Relaxed structures from a DFT study of an Al vacancy near the interface of Si3N4 on the polar faces of Al0.25Ga0.75N

They can include metastable forms and reference structures, such as a clean host or a free molecule. Learned potentials proposed many of the starting structures, and made any amorphous part.

A periodic cell (Al19Ga55H21N146Si50, charge +1, net moment 4 μB), relaxed in HSE06:
291
Lattice="11.4786 0 0 -0.4415 11.4701 0 -0.3003 -0.2072 23.7841" pbc="T T T"
H 7.277 10.326 0.011
N 10.193 1.202 0.459
N 0.034 6.634 0.526
N 9.17 4.412 0.67
N 6.08 5.031 0.75
N 6.981 1.983 0.791
N 3.828 2.717 0.822
N 0.744 3.526 0.831
N 2.12 8.907 0.828
N 10.56 9.69 0.809
N 4.301 11.08 0.764
N 8.293 7.384 0.892
N 5.237 8.047 0.904
N 1.635 0.417 0.954
N 3.097 5.81 0.956
N 7.464 10.427 0.997
Ga 8.738 2.491 1.208
Al 0.398 1.676 1.333
Ga 1.787 7.06 1.343
Ga 10.126 7.869 1.295
Al 9.244 10.974 1.3
Ga 6.529 0.277 1.408
Ga 3.361 0.896 1.423
Ga 5.681 3.197 1.38
Ga 2.578 4.095 1.433
Ga 10.946 4.88 1.369
Ga 7.821 5.586 1.405
Al 4.763 6.274 1.438
Al 0.834 10.191 1.409
Ga 6.979 8.639 1.529
Ga 3.896 9.334 1.482
N 8.785 2.504 3.221
N 9.22 10.939 3.224
N 0.347 1.752 3.253
N 5.658 3.325 3.346
N 10.954 4.85 3.311
N 7.813 5.56 3.333
N 1.735 7.117 3.344
N 10.087 7.85 3.26
N 0.855 10.074 3.321
N 6.52 0.205 3.36
N 3.487 0.959 3.376
N 2.572 4.059 3.386
N 4.821 6.334 3.364
N 6.942 8.617 3.441
N 3.893 9.325 3.41
Ga 1.682 0.446 3.898
Ga 10.091 1.241 3.922
Ga 6.99 2.01 3.904
Ga 0.794 3.522 3.9
Ga 9.181 4.284 3.864
Al 3.038 5.833 3.896
Ga -0.04 6.623 3.92
Ga 10.538 9.651 3.911
Ga 3.9 2.757 3.975
Al 6.081 5.059 3.954
Ga 8.323 7.347 3.952
Al 5.21 8.083 4
Al 2.138 8.858 3.981
Ga 7.446 10.437 3.954
Ga 4.339 11.146 4.022
N 0.964 3.353 5.834
N 8.945 4.204 5.786
N 6.086 5.046 5.847
N 2.999 5.844 5.839
N 0.038 6.866 5.839
N 1.699 0.443 5.882
N 10.094 1.222 5.885
N 6.969 1.94 5.886
N 3.904 2.747 5.923
N 8.326 7.367 5.899
N 5.19 8.131 5.885
N 2.182 8.867 5.888
N 10.528 9.672 5.87
N 7.417 10.455 5.913
N 4.365 11.131 5.977
Al 6.536 0.202 6.527
Ga 8.735 2.426 6.527
Ga 5.674 3.254 6.527
Ga 2.62 4.069 6.545
Ga 7.821 5.605 6.511
Ga 4.773 6.33 6.512
Al 1.794 7.123 6.508
Ga 10.061 7.926 6.55
Ga 6.964 8.653 6.5
Al 3.905 9.376 6.52
Ga 0.833 10.135 6.544
Ga 9.197 10.916 6.542
Ga 3.453 0.961 6.559
Ga 0.371 1.671 6.581
N 6.537 0.209 8.432
N 7.822 5.556 8.431
N 1.74 7.091 8.382
N 6.947 8.621 8.444
N 3.927 9.326 8.409
N 3.424 0.996 8.523
N 0.416 1.683 8.535
N 8.756 2.485 8.453
N 5.638 3.28 8.485
N 2.622 4.004 8.491
N 4.825 6.312 8.471
N 10.099 7.913 8.476
N 0.846 10.179 8.516
N 9.21 10.912 8.492
N 11.001 4.782 8.701
Ga 9.147 4.287 9.033
Ga -0.021 6.652 9.035
Ga 8.309 7.36 9.033
Al 5.224 8.087 9.034
Ga 10.087 1.224 9.129
Ga 6.972 1.986 9.1
Al 3.911 2.746 9.11
Al 6.098 5.028 9.059
Ga 3.029 5.81 9.111
Ga 2.165 8.862 9.12
Ga 7.425 10.404 9.092
Ga 4.313 11.129 9.07
Al 1.725 0.435 9.175
Ga 0.895 3.461 9.178
Ga 10.559 9.701 9.204
N 6.129 4.993 10.947
N 8.343 7.375 10.931
N 5.213 8.078 10.917
N 3.909 2.756 11.004
N 9.192 4.305 10.954
N 2.968 5.833 11.047
N -0.014 6.643 10.956
N 4.267 11.04 11.006
N 1.687 0.438 11.089
N 10.069 1.287 11.061
N 7.04 1.974 11.062
N 2.182 8.799 11.079
N 7.431 10.406 11.051
N 0.833 3.475 11.158
N 10.557 9.75 11.213
Ga 10.974 4.857 11.531
Ga 6.465 0.161 11.602
Al 8.787 2.568 11.588
Ga 5.672 3.221 11.643
Ga 7.857 5.617 11.595
Ga 4.787 6.267 11.569
Ga 10.095 7.898 11.616
Ga 6.982 8.591 11.574
Al 3.931 9.258 11.612
Ga 3.475 0.956 11.713
Al 0.356 1.685 11.669
Al 1.677 7.066 11.689
Ga 2.618 4.047 11.804
Ga 9.128 11.02 11.776
Ga 0.946 10.107 11.88
H 0.229 1.469 13.241
H 3.681 1.11 13.289
N 6.101 0.027 13.432
N 8.947 2.941 13.386
N 10.8 5.193 13.453
N 8.08 5.761 13.5
N 5.017 6.098 13.46
N 9.989 7.806 13.5
N 6.979 8.269 13.454
N 1.391 7.151 13.552
N 4.057 8.683 13.556
N 5.58 3.135 13.738
N 2.958 4.279 13.667
N 9.027 -0.003 13.809
N 1.573 9.826 13.814
H -0.015 4.527 13.879
Si 9.157 4.56 13.936
H 6.55 3.391 13.951
Si 8.393 7.404 14.015
Si 5.488 7.609 14.049
H 4.263 9.613 13.953
Si -0.215 6.834 14.121
Si 4.557 4.65 14.227
H 0.461 2.638 14.318
Si 2.382 8.342 14.321
H 9.325 10.978 14.366
Si 5.624 1.353 14.471
Si 6.961 11.19 14.495
Si 8.851 1.723 14.574
N 0.561 3.389 15.009
Si 2.18 3.904 15.132
Si 0.902 10.603 15.111
N 7.275 1.386 15.158
N 1.535 0.804 15.379
N 10.678 10.653 15.528
N 9.21 4.312 15.6
N 3.377 2.744 15.709
N 8.461 7.851 15.716
N 4.668 0.477 15.773
N 10.111 1.837 15.766
N 5.687 7.654 15.757
N 6.589 10.177 15.789
N -0.388 6.784 15.868
Si 10.625 3.458 16.029
N 4.705 4.838 15.954
N 2.808 8.046 16.007
Si -0.088 0.807 16.137
Si 3.031 1.183 16.145
H 9.044 5.099 16.211
N 1.947 5.255 16.255
Si 7.033 8.588 16.294
N 1.284 10.019 16.745
Si 4.536 3.348 16.849
Si 9.805 7.579 16.75
Si 4.372 7.932 16.75
Si 5.271 10.867 16.781
H 6.42 2.063 16.935
Si 0.491 5.75 17.009
Si 3.439 5.398 17.06
Si -0.366 10.197 17.148
Si 2.509 9.163 17.448
N 4.24 9.579 17.377
N 11.071 4.214 17.47
N 5.69 2.363 17.585
H 6.809 6.05 17.696
N 2.59 1.359 17.787
N 10.298 8.914 17.786
N -0.142 0.312 17.858
N 9.401 6.429 17.943
N 6.842 0.122 18.033
N 4.05 6.707 17.954
N 7.079 8.769 18.007
N 3.495 4.01 18.063
H 2.027 0.625 18.186
N 0.602 6.748 18.439
H 8.745 2.147 18.521
Si 7.93 5.994 18.65
Si 7.366 10.362 18.73
Si 2.672 2.733 18.795
Si 10.062 3.892 18.907
Si 5.903 1.281 19.011
N 9.651 2.211 18.973
N 8.356 4.431 19.201
Si 10.567 6.515 19.227
N 2.108 8.848 19.183
Si 10.363 0.685 19.269
N 8.975 10.673 19.349
Si 10.107 9.299 19.485
Si 6.498 8.126 19.568
Si 4.271 6.282 19.673
N 4.979 -0.064 19.811
N 1.301 3.033 19.825
Si 1.602 7.268 19.784
N 10.933 4.981 19.933
N 3.814 2.295 19.977
N 5.422 4.908 20.029
N 2.561 5.864 20.126
N 7.495 6.862 20.1
N 4.892 7.928 20.121
N 6.396 2.485 20.227
N 9.895 7.777 20.168
N 6.637 9.754 20.169
Si 7.102 4.056 20.29
N 2.136 0.32 20.356
N -0.028 9.89 20.438
Si 1.716 10.065 20.421
Si 1.128 4.662 20.464
Si 3.769 0.733 20.649
Si 4.892 3.368 20.607
Si 4.781 9.74 20.649
Si 1.126 1.601 20.9
H -0.386 10.705 20.949
N 10.987 0.936 20.992
Si 8.688 7.377 21.314
H 0.148 8.225 21.345
N 0.694 7.366 21.397
N 3.138 9.889 21.517
Si 7.26 10.091 21.763
N 8.37 0.277 22.008
N 7.342 4.327 22.03
N 0.773 4.83 22.18
N 9.541 6.031 22.208
N 8.197 8.742 22.176
H 7.56 0.836 22.291
N 4.063 0.942 22.328
N 4.5 3.646 22.261
N 5.53 10.149 22.254
Si 9.807 1.255 22.357
N 1.66 2.295 22.394
N 10.102 3.036 22.375
H 5.454 6.147 22.385
Si -0.173 6.239 22.477
Si 8.953 4.408 22.675
Si 5.753 4.755 22.775
Si 4.049 10.829 22.796
Si 3.416 2.413 22.883
Si 0.361 3.35 22.885
H 1.892 8.698 23.592
H 10.217 9.475 23.571
H 7.932 7.358 23.669
H 4.968 7.893 23.668

A periodic cell (Al39Ga110H42N292Si100, charge +4, net moment 1 μB), relaxed in HSE06:
583
Lattice="11.0371 11.4701 0 -11.9201 11.4701 0 -0.3003 -0.2072 23.7841" pbc="T T T"
H -4.204 10.308 0.016
H 7.244 10.377 0.011
N 0.027 6.635 0.528
N -1.734 12.674 0.481
N 9.744 12.686 0.467
N -0.408 18.122 0.526
N -2.313 4.414 0.672
N -2.754 15.892 0.702
N -5.858 16.51 0.745
N 0.74 3.529 0.827
N 2.107 8.912 0.838
N -0.927 9.683 0.82
N -7.183 11.082 0.764
N 4.291 11.086 0.771
N -4.946 13.455 0.838
N 6.532 13.469 0.811
N -8.099 14.193 0.823
N 3.37 14.195 0.842
N 0.294 15.001 0.843
N 5.635 16.505 0.765
N 1.674 20.382 0.83
N -1.367 21.178 0.804
N -3.186 7.373 0.911
N -6.251 8.039 0.912
N 5.224 8.057 0.902
N -3.639 18.881 0.888
N 3.079 5.814 0.977
N -4.022 10.419 1.003
N 7.451 10.448 0.997
N -10.294 11.899 0.96
N 1.173 11.903 1.016
N 2.641 17.263 1.023
Ga -3.181 13.935 1.141
Ga 8.291 13.981 1.226
Al 0.391 1.691 1.342
Ga -1.351 7.853 1.313
Al -2.241 10.958 1.302
Al 9.234 10.996 1.292
Ga -0.94 16.386 1.335
Ga -4.134 17.096 1.35
Ga -1.8 19.364 1.279
Ga 2.556 4.096 1.439
Ga -0.538 4.877 1.38
Ga -3.654 5.573 1.432
Al 4.739 6.287 1.431
Ga 1.764 7.062 1.359
Al 0.821 10.19 1.418
Ga -5.402 11.73 1.404
Ga 6.074 11.767 1.418
Ga -8.566 12.372 1.417
Ga 2.918 12.372 1.431
Al -0.057 13.166 1.366
Ga -6.262 14.675 1.371
Ga 5.229 14.678 1.394
Ga 1.347 18.542 1.351
Al 0.388 21.673 1.405
Ga -4.503 8.624 1.531
Ga 6.957 8.669 1.516
Ga -7.584 9.335 1.479
Ga 3.879 9.343 1.485
Ga 2.116 15.55 1.481
Al 4.319 17.737 1.456
N -2.263 10.934 3.231
N 9.211 10.955 3.218
N 8.332 13.997 3.245
N 0.344 1.765 3.263
N -0.526 4.849 3.298
N -1.39 7.839 3.282
N 0.847 10.078 3.332
N -0.106 13.26 3.316
N -3.145 13.97 3.275
N -6.271 14.799 3.348
N -0.977 16.348 3.316
N -4.118 17.046 3.342
N -1.843 19.341 3.252
N 0.408 21.553 3.32
N 2.563 4.055 3.393
N -3.668 5.549 3.361
N 4.818 6.341 3.362
N 1.717 7.121 3.362
N -4.542 8.611 3.445
N 6.931 8.633 3.435
N -7.59 9.324 3.41
N 3.883 9.331 3.416
N -5.405 11.67 3.364
N 6.066 11.689 3.369
N -8.435 12.431 3.372
N 3.04 12.435 3.389
N 5.186 14.803 3.363
N 4.369 17.801 3.384
N 1.282 18.597 3.358
N 2.067 15.522 3.466
Ga -2.756 15.769 3.514
Ga -1.396 1.263 3.925
Ga -2.286 4.293 3.939
Al 3.02 5.833 3.881
Ga -0.939 9.628 3.914
Ga 7.441 10.464 3.943
Ga -10.247 11.932 3.893
Ga 1.243 11.913 3.886
Ga -1.828 12.683 3.924
Ga -4.963 13.474 3.878
Ga 6.541 13.499 3.913
Al -5.866 16.53 3.934
Al 2.586 17.306 3.902
Ga -0.491 18.135 3.918
Ga -3.601 18.859 3.92
Ga -1.388 21.155 3.901
Ga 0.788 3.527 3.95
Ga -0.046 6.605 3.978
Ga -3.158 7.336 3.965
Al -6.273 8.08 4.004
Al 5.198 8.092 3.992
Al 2.129 8.852 3.986
Ga -4.041 10.422 3.951
Ga -7.154 11.143 4.012
Ga 4.334 11.15 4.029
Ga -8.041 14.229 3.971
Ga 3.442 14.228 3.998
Ga 0.295 15.019 3.997
Al 5.637 16.53 3.972
Al 1.692 20.343 3.98
N 2.982 5.836 5.824
N -5.832 16.504 5.831
N -0.409 18.355 5.839
N -1.392 1.248 5.881
N 0.771 3.545 5.909
N -2.233 4.305 5.892
N -0.036 6.549 5.931
N -3.149 7.357 5.905
N -6.295 8.129 5.888
N 5.19 8.129 5.882
N 2.166 8.842 5.891
N -9.305 8.881 5.89
N -0.932 9.622 5.871
N -4.064 10.45 5.915
N 7.416 10.483 5.904
N -10.233 11.942 5.877
N 1.259 11.918 5.879
N -1.81 12.645 5.89
N -4.961 13.413 5.876
N 6.53 13.44 5.893
N -8.026 14.223 5.919
N 3.415 14.227 5.946
N 5.657 16.513 5.86
N 2.545 17.309 5.855
N -3.588 18.865 5.876
N -1.4 21.168 5.864
N -7.13 11.13 5.969
N 4.362 11.132 5.984
N 0.205 15.065 6.106
Ga 0.375 1.747 6.547
Ga -2.728 2.514 6.505
Ga 2.553 4.046 6.513
Al -0.502 4.796 6.516
Ga -3.606 5.554 6.495
Ga -6.689 6.322 6.515
Ga 4.697 6.345 6.508
Al 1.706 7.085 6.481
Ga -1.368 7.841 6.531
Ga -4.507 8.623 6.502
Ga 6.935 8.725 6.496
Al -7.576 9.373 6.514
Al 3.884 9.37 6.52
Ga 0.839 10.109 6.547
Ga -10.65 10.17 6.534
Ga -2.269 10.807 6.549
Ga 9.197 10.961 6.535
Al -5.418 11.63 6.524
Al 6.095 11.705 6.527
Ga -6.279 14.718 6.54
Ga 5.224 14.733 6.534
Al 1.355 18.609 6.491
Ga -1.847 19.432 6.53
Ga -8.483 12.439 6.555
Ga 3.017 12.427 6.576
Ga -0.059 13.055 6.618
Ga -3.257 13.562 6.616
Ga 2.178 15.556 6.591
Ga -4.339 17.315 6.577
N -0.886 15.609 6.739
N -0.882 15.789 7.992
N -2.721 2.504 8.446
N -0.484 4.782 8.411
N -3.65 5.55 8.428
N 1.734 7.078 8.37
N -4.529 8.619 8.443
N 6.955 8.62 8.433
N -7.539 9.331 8.404
N 3.93 9.318 8.407
N -5.379 11.677 8.422
N 6.099 11.683 8.431
N -3.173 13.918 8.444
N -4.075 17.022 8.398
N 1.319 18.564 8.373
N 0.418 1.698 8.518
N 2.615 4.001 8.472
N -6.648 6.312 8.474
N 4.842 6.305 8.456
N -1.369 7.896 8.469
N -10.63 10.187 8.514
N 0.853 10.157 8.515
N -2.265 10.888 8.489
N 9.204 10.927 8.486
N -8.492 12.467 8.517
N 2.989 12.458 8.534
N -0.007 13.089 8.542
N -6.283 14.747 8.482
N 5.204 14.748 8.489
N 2.226 15.472 8.516
N -1.827 19.405 8.458
Ga -2.758 15.728 8.939
Ga -2.276 4.31 9.03
Ga -0.034 6.587 9.028
Ga -3.159 7.347 9.021
Al -6.243 8.084 9.037
Al 5.223 8.085 9.032
Ga -3.603 18.864 9.047
Ga -1.391 1.256 9.112
Ga 0.842 3.514 9.132
Al -5.359 5.026 9.06
Ga 3.015 5.801 9.096
Ga 2.165 8.828 9.116
Ga -9.277 8.914 9.127
Ga -4.054 10.387 9.099
Ga 7.426 10.422 9.098
Ga -7.167 11.136 9.073
Ga 4.325 11.117 9.075
Ga -4.986 13.441 9.126
Ga 6.554 13.466 9.099
Al -8.034 14.223 9.109
Al 3.509 14.198 9.13
Al -5.841 16.482 9.072
Ga 2.62 17.281 9.133
Ga -0.383 18.406 9.106
Ga -0.908 9.659 9.208
Al -10.2 11.935 9.166
Al 1.314 11.854 9.197
Ga -1.811 12.638 9.155
Ga 0.544 14.847 9.151
Ga -1.363 21.247 9.22
N -2.677 15.773 10.842
N -2.277 4.309 10.949
N -5.345 4.991 10.948
N -0.009 6.631 10.946
N -3.131 7.375 10.922
N -6.263 8.08 10.917
N 5.221 8.072 10.91
N -5.769 16.458 10.939
N -0.447 18.108 10.936
N -3.566 18.846 10.924
N -1.406 1.291 11.05
N 2.979 5.832 11.034
N -4.043 10.405 11.049
N -7.206 11.043 11.003
N 4.275 11.033 11.009
N -8.004 14.231 11
N 3.476 14.217 11.017
N 0.828 3.49 11.124
N -9.293 8.802 11.076
N 2.187 8.792 11.075
N 7.437 10.403 11.051
N -10.229 11.914 11.08
N 1.254 11.899 11.097
N -1.842 12.745 11.059
N -4.872 13.448 11.062
N 6.605 13.443 11.062
N 0.394 14.95 11.091
N 2.534 17.305 11.054
N -0.916 9.743 11.213
N -1.359 21.227 11.213
Ga -0.505 4.857 11.536
Ga -0.93 16.316 11.512
Al -2.685 2.579 11.583
Ga -3.607 5.613 11.591
Ga -6.672 6.267 11.578
Ga 4.79 6.264 11.57
Ga -1.375 7.881 11.612
Ga -4.488 8.583 11.574
Ga 6.978 8.596 11.579
Al -7.536 9.262 11.621
Al 3.932 9.251 11.612
Ga -5.449 11.624 11.61
Ga 6.028 11.636 11.607
Al -3.117 14.039 11.558
Ga -4.042 17.081 11.569
Ga -1.832 19.39 11.633
Al 0.358 1.704 11.65
Al 1.675 7.059 11.684
Ga -8.444 12.433 11.712
Ga 3.044 12.414 11.73
Al -0.073 13.149 11.658
Ga -6.25 14.69 11.659
Ga 5.245 14.691 11.654
Al 1.263 18.539 11.705
Ga 2.607 4.051 11.793
Ga -2.345 10.999 11.79
Ga 9.124 11.042 11.788
Ga 2.197 15.514 11.802
Ga -10.522 10.124 11.89
Ga 0.951 10.09 11.891
H 0.244 1.483 13.224
H -0.188 12.994 13.23
H -8.238 12.578 13.285
H 3.232 12.569 13.302
N -2.954 14.419 13.349
N -2.531 2.944 13.384
N 6.982 8.257 13.449
N -5.817 11.495 13.433
N 5.664 11.501 13.435
N -1.103 16.659 13.421
N -0.678 5.193 13.455
N -3.398 5.764 13.498
N -6.463 6.102 13.465
N 5.028 6.091 13.454
N 1.392 7.15 13.548
N -1.487 7.807 13.497
N -4.498 8.273 13.453
N -3.819 17.224 13.465
N 0.952 18.627 13.549
N -1.926 19.272 13.501
N -7.419 8.688 13.556
N 4.061 8.677 13.552
N 2.954 4.279 13.659
N -6.339 14.607 13.732
N 5.142 14.607 13.742
N 2.517 15.749 13.663
N -9.905 9.83 13.81
N 1.578 9.825 13.813
N -2.883 11.467 13.799
N 8.59 11.47 13.806
H -0.016 4.528 13.884
Si -2.321 4.563 13.937
Si -2.747 16.029 13.92
H -0.442 15.994 13.861
Si -3.081 7.405 14.015
Si 5.488 7.604 14.05
H -7.212 9.618 13.955
H 4.266 9.607 13.951
H -5.373 14.867 13.955
H 6.111 14.864 13.959
Si -3.526 18.869 14.013
Si -0.214 6.833 14.122
Si -5.985 7.613 14.054
Si -0.649 18.302 14.123
Si -7.37 16.119 14.225
Si 4.119 16.121 14.23
H 0.458 2.644 14.313
Si 2.383 8.337 14.321
H 0.026 14.121 14.316
Si 1.947 19.82 14.326
H -2.145 10.983 14.366
H 9.33 10.984 14.368
Si -4.509 11.193 14.494
Si 6.966 11.194 14.499
Si -6.29 12.825 14.473
Si 5.189 12.825 14.479
Si -3.058 13.201 14.551
Si 8.412 13.202 14.575
N 0.56 3.391 15.009
N 0.121 14.876 15.002
Si 2.177 3.907 15.13
Si -10.578 10.608 15.11
Si 0.907 10.606 15.11
N -4.632 12.867 15.14
Si 1.743 15.378 15.135
N 6.839 12.858 15.163
N -10.384 12.277 15.377
N 1.096 12.279 15.373
N -0.798 10.655 15.521
N -1.243 22.125 15.524
N -2.271 4.311 15.6
N -2.701 15.785 15.58
N -3.015 7.854 15.715
N -1.801 13.313 15.745
N -8.54 14.219 15.705
N 2.938 14.218 15.71
N -3.461 19.309 15.712
N -1.366 1.839 15.766
N -5.789 7.661 15.759
N 5.688 7.654 15.755
N -4.883 10.185 15.791
N 6.594 10.177 15.79
N -7.246 11.954 15.772
N 4.229 11.95 15.775
N -0.387 6.786 15.868
N -0.831 18.246 15.862
Si -0.854 3.46 16.031
N -8.668 8.049 16.006
N 2.81 8.047 16.006
Si -1.29 14.931 16.026
N -7.215 16.312 15.95
N 4.264 16.31 15.956
Si -0.087 0.81 16.138
Si -0.527 12.279 16.131
Si -8.888 12.659 16.143
Si 2.591 12.656 16.146
H -2.443 5.096 16.213
H -2.89 16.565 16.194
N 1.947 5.256 16.253
Si -4.44 8.593 16.296
Si 7.034 8.587 16.295
N 1.509 16.729 16.255
N -10.198 10.017 16.741
N 1.285 10.024 16.744
Si -2.116 19.045 16.749
Si -1.673 7.58 16.751
Si -7.104 7.936 16.753
Si 4.373 7.934 16.751
Si -6.205 10.871 16.782
Si 5.273 10.868 16.784
Si -7.383 14.822 16.848
H -5.492 13.544 16.944
H 5.982 13.537 16.942
Si 4.097 14.819 16.854
Si 0.491 5.751 17.011
Si 0.052 17.218 17.01
Si 3.438 5.401 17.059
Si -0.366 10.198 17.143
Si 3 16.87 17.064
Si -0.812 21.666 17.144
Si -8.97 9.169 17.447
Si 2.509 9.166 17.448
N -7.239 9.584 17.375
N 4.242 9.58 17.378
N -0.408 4.216 17.472
N -0.851 15.684 17.469
N -6.227 13.841 17.588
N 5.25 13.836 17.591
H -4.672 6.057 17.703
H -5.113 17.516 17.696
N -1.18 8.916 17.785
N -9.331 12.834 17.784
N 2.15 12.833 17.789
N -1.625 20.381 17.782
N -0.143 0.31 17.857
N -2.079 6.431 17.945
N -0.586 11.787 17.85
N -2.52 17.895 17.941
N 4.054 6.708 17.954
N -4.401 8.774 18.008
N 7.079 8.768 18.008
N -5.079 11.598 18.035
N 6.4 11.592 18.037
N 3.608 18.181 17.957
N 3.497 4.013 18.063
N 3.054 15.482 18.066
H -9.898 12.101 18.181
H 1.594 12.095 18.192
N 0.602 6.75 18.441
N 0.159 18.219 18.438
H -3.187 13.621 18.544
H 8.309 13.617 18.504
Si -3.992 17.464 18.65
Si -3.549 5.998 18.655
Si -4.113 10.366 18.731
Si 7.366 10.362 18.733
Si -9.248 14.206 18.793
Si 2.233 14.206 18.799
Si -1.419 3.895 18.909
Si -1.858 15.364 18.908
N -1.83 2.212 18.972
Si -6.022 12.754 19.014
Si 5.466 12.753 19.017
N -2.27 13.683 18.976
N -3.125 4.434 19.206
Si -0.912 6.517 19.229
N -9.372 8.851 19.182
N 2.109 8.851 19.184
N -3.564 15.903 19.208
Si -1.355 17.986 19.226
Si -1.118 0.687 19.268
N -2.503 10.677 19.348
Si -1.558 12.155 19.261
N 8.976 10.672 19.35
Si -1.372 9.301 19.483
Si -1.814 20.77 19.483
Si -4.98 8.129 19.569
Si 6.494 8.126 19.568
Si 4.266 6.286 19.674
Si 3.831 17.755 19.677
N 1.305 3.036 19.827
Si 1.6 7.271 19.786
N -6.941 11.405 19.814
N 4.539 11.411 19.821
N 0.859 14.506 19.83
Si 1.162 18.741 19.779
N -0.548 4.983 19.936
N -0.988 16.454 19.938
N -8.1 13.762 19.968
N 3.366 13.772 19.99
N -6.497 16.38 20.041
N 4.976 16.382 20.039
N 2.561 5.867 20.128
N -3.984 6.868 20.105
N -6.587 7.932 20.123
N 4.889 7.93 20.125
N 2.117 17.336 20.128
N -4.429 18.332 20.1
N -1.585 7.781 20.17
N -4.841 9.758 20.171
N 6.637 9.753 20.173
N -5.522 13.955 20.237
N 5.951 13.959 20.235
N -2.028 19.246 20.169
Si -4.379 4.06 20.295
Si -4.821 15.529 20.292
N -0.028 9.896 20.433
Si -9.765 10.068 20.42
Si 1.715 10.068 20.421
N -9.786 11.793 20.356
N 1.695 11.795 20.362
N -0.471 21.36 20.439
Si 1.127 4.665 20.465
Si 0.69 16.136 20.464
Si -6.697 9.741 20.649
Si -8.153 12.203 20.648
Si -7.029 14.837 20.608
Si 4.449 14.842 20.618
Si 4.78 9.743 20.654
Si 3.328 12.208 20.658
Si 1.123 1.603 20.899
Si 0.688 13.075 20.902
N -0.495 0.94 20.993
H -0.388 10.701 20.956
N -0.934 12.417 20.993
H -0.83 22.174 20.951
Si -2.79 7.383 21.318
H 0.145 8.228 21.346
Si -3.238 18.849 21.31
H -0.293 19.702 21.345
N 0.693 7.37 21.4
N 0.251 18.84 21.396
N -8.343 9.891 21.519
N 3.137 9.894 21.522
Si -4.22 10.091 21.765
Si 7.258 10.089 21.768
N -4.142 4.331 22.037
N 7.93 11.743 22.015
N -3.549 11.755 22.004
N -4.583 15.799 22.043
N 0.772 4.834 22.182
N -1.941 6.036 22.212
N 8.189 8.733 22.189
N -3.277 8.75 22.185
H -4.371 12.333 22.197
N 0.329 16.301 22.187
N -2.381 17.502 22.217
N 5.528 10.15 22.262
N -5.949 10.154 22.258
H 7.116 12.305 22.283
N -7.859 12.416 22.329
N 3.615 12.417 22.341
Si -2.112 12.728 22.338
N -7.428 15.118 22.262
N 4.055 15.121 22.276
Si -1.675 1.262 22.358
N 1.655 2.297 22.394
N -1.381 3.041 22.375
H -6.029 6.151 22.4
H 5.449 6.162 22.386
N 1.212 13.763 22.406
N -1.828 14.509 22.398
Si -0.175 6.242 22.479
Si -0.614 17.714 22.465
Si -2.53 4.413 22.679
Si -2.97 15.886 22.674
Si -7.434 10.831 22.791
Si 4.045 10.832 22.799
Si -6.183 16.235 22.76
Si 5.313 16.229 22.786
Si 0.356 3.354 22.884
Si -8.517 13.885 22.881
Si 2.972 13.891 22.896
Si -0.077 14.82 22.889
H 1.875 8.692 23.601
H -1.276 9.453 23.582
H 1.444 20.171 23.594
H -1.706 20.967 23.565
H -3.54 7.329 23.685
H -6.517 7.877 23.676
H 4.948 7.908 23.667
H -3.997 18.882 23.664
